Computed values

Compound  Space group  Functional  Remark  Enthalpy of mixing ΔH_mix from the I4/mmm end members Rb₂SeCl₄Br₂ and Rb₂SeCl₄I₂ [meV/atom]
Rb₂SeCl₄IBr  I4mm, tetragonal  PBEsol  doubtful: the cell and its end members may not have kept one structure  3.990